Calculated properties

Task: estimate the rev-vdW-DF2//r2SCAN+rVV10 result for bis(ethylcyclopentadienyl)ruthenium adsorbed on a full inhibitor layer of (dimethylamino)trimethylsilane (bound by SiMe3(NMe2) + H* → SiC3H9* + C2H7N; 0.7 per nm²) on methylated amorphous SiO2 (a model of SiOCH), with 2.8 Si-CH3 and 1.4 OH per nm² (1.45 nm² cell) (remark: not checked against measurements; one patch of a glass that a learned potential made; the slab may have a lower form).
Answer: molecular adsorption energy (negative if bound) -0.67 eV

Task: estimate the DFT-r2SCAN result for wurtzite AlN with Zn on 8.33% of the cation sites and Hf on 8.33% of the cation sites ((0001) film at -3% biaxial strain, one quasi-random Al40Zn4Hf4N48 cell) (remark: not checked against measurements).
Answer: piezoelectrically stiffened longitudinal sound velocity along the c axis 9.59 km/s